Computed values

| Crystal | Symmetry | Theory | Strongest IR peak position [1/cm] | Integrated intensity of the strongest infrared absorption band [km/mol] | Total intensity of the IR-active modes [km/mol] | Wavenumber of the highest-lying longitudinal polar phonon [1/cm] |
|---|---|---|---|---|---|---|
| Al1 Ga7 O12 | P-1 | r²SCAN | 575 | 2627 | 13200 | 805 |